DFT results

formula, space group, functional, result, observed
TcRu3, "P6_3/mmc, no. 194", r²SCAN, density 12.21 g/cm^3; energy relative to competing phases -20 meV atom⁻¹; cohesive energy (E_coh) 6.36 eV/atom; DOS at the Fermi level 0.73 per eV per atom, -
silver hexathiohypodiphosphate (Ag2PS3), "P2_1/c, no. 14", r2SCAN+rVV10, density 4.60 g/cm^3; energy relative to competing phases 6 meV atom⁻¹; cohesive energy (E_coh) 3.44 eV/atom, -
BiRuO4, "P-1, no. 2", r²SCAN, density 8.20 g/cm^3; cohesive energy (E_coh) 4.52 eV/atom, -
NbW4, "R-3m, no. 166", r²SCAN, density 16.95 g/cm^3; energy relative to competing phases 2 meV atom⁻¹; cohesive energy (E_coh) 7.72 eV/atom; DOS at the Fermi level 0.37 per eV per atom, -
Be, P63/mmc, r2SCAN+rVV10, density 1.90 g/cm^3; cohesive energy (E_coh) 3.89 eV/atom; DOS at the Fermi level 0.056 per eV per atom, "density = 1.85 g/cm³ (α), cohesive energy = 3.32 eV per atom (hcp)"
rutile titanium dioxide, -, r²SCAN, density 4.25 g/cm^3; energy relative to competing phases 14 meV atom⁻¹; cohesive energy (E_coh) 6.77 eV/atom, "density = 4.25 g/cm³ (rutile), cohesive energy = 6.63 eV per atom (rutile)"
manganese gallium nitride (Mn3GaN), "Pm-3m, no. 221", r²SCAN, density 6.52 g/cm^3; energy relative to competing phases -13 meV atom⁻¹; cohesive energy (E_coh) 3.87 eV/atom; DOS at the Fermi level 0.53 per eV per atom, -
BaCa2Zn2, "Cmmm, no. 65", r²SCAN, density 3.45 g/cm^3; energy relative to competing phases 22 meV atom⁻¹; cohesive energy (E_coh) 2.01 eV/atom; DOS at the Fermi level 0.84 per eV per atom, -
ScAuAl, "P-62c, no. 190", r²SCAN, density 8.09 g/cm^3; energy relative to competing phases -94 meV atom⁻¹; cohesive energy (E_coh) 4.51 eV/atom; DOS at the Fermi level 0.40 per eV per atom, -
Hg4CdSe5, "I-4m2, no. 119", GGA-PBEsol, density 7.58 g/cm^3; energy relative to competing phases 2 meV atom⁻¹; DOS at the Fermi level 0.01 per eV per atom, -
CsCrV2O7, "P2/c, no. 13", r2SCAN+U, density 4.52 g/cm^3; energy relative to competing phases 14 meV atom⁻¹, -
rhombohedral perovskite BiAlO3, -, r2SCAN+rVV10, density 8.59 g/cm^3; cohesive energy (E_coh) 5.29 eV/atom, "density = 8.201 g/cm³ (perovskite, from unit-cell volume)"
TaBe, "Cmcm, no. 63", GGA-PBEsol, density 12.29 g/cm^3; energy relative to competing phases 23 meV atom⁻¹; DOS at the Fermi level 0.66 per eV per atom, -
Ruddlesden-Popper Sr2ZrO4, -, r2SCAN+rVV10, density 5.11 g/cm^3; energy relative to competing phases 39 meV atom⁻¹; cohesive energy (E_coh) 6.48 eV/atom, -
CuScS2, P3m1, GGA-PBEsol, density 4.09 g/cm^3, -
silver selenide (Ag2Se), "Pnma, no. 62", r²SCAN, density 8.00 g/cm^3; energy relative to competing phases 9 meV atom⁻¹; cohesive energy (E_coh) 2.88 eV/atom, "Ag2Se (P212121): cohesive energy = 2.91 eV per atom (heats of formation); Ag2Se (α, orthorhombic, P212121): density = 8.25 g/cm³ (pycnometric)"